Calculated properties

crystal & symmetry & case & experimental value & theory & formation energy from the elements [eV per atom] \\
\hline
Ce₃As₂N₂ & R-3m & - & - & r2SCAN & -1.6 \\
Gd₄Te₇ & P-4m2 & - & - & r2SCAN & -1.5 \\
Fe₁₃Ti₇O₃₀ & P1 & - & - & r2SCAN & -2.3 \\
Ti3Sn & Pm-3m & - & - & PBEsol & -0.3 \\
ZnCrF5 & C2/c & - & - & r2SCAN+U & -2.8 \\
Rb₂Se₂ & P-62m & - & - & r2SCAN & -1.1 \\
V₅GaC₂ & Amm2 & non-spin-polarized & - & r2SCAN & -0.4 \\
BaAgTeF & P4/nmm & - & - & r2SCAN+rVV10 & -2.2 \\
SrCa(O₂)₂ & P4/mmm & - & - & r2SCAN & -2.1 \\
MoPd₈ & I4/mmm & - & - & r2SCAN & -0.1 \\
La2WO6 & I-42m & - & La2WO6 (phase not stated): formation enthalpy = -2807 kJ/mol & r2SCAN & -3.2 \\
1T-titanium(IV) telluride & - & - & formation enthalpy = -0.736 eV/atom & r2SCAN+D4 & -0.8 \\
Mn₅Ga₃ & Cmmm & - & - & r2SCAN & -0.2 \\
LaNiCd & P-62m & - & - & PBEsol & -0.3 \\
CaNiIn₂ & Cmcm & - & - & r2SCAN & -0.4 \\
PdSeI₂ & P-1 & - & - & optB86b-vdW & -0.2 \\